Calculated properties

Q: What does HSE06+D3 give for C7H9N [C2/c] (P = 6 GPa)?
A: The calculated bandgap is 4.2 eV.

Q: What does hybrid DFT (HSE06) give for Pb2Zn2SeTe3 [P-4m2] (using the Cd2Zn2SeTe3 cell parameters)?
A: The calculated bandgap is 0.4 eV.